DFT results

With HSE06+D3(BJ), we obtain for W₂MoS₅Se in Cm, no. 8 a calculated smallest direct gap of 2.033 eV and a hole mass (harmonic mean over directions) of 0.580 m_e.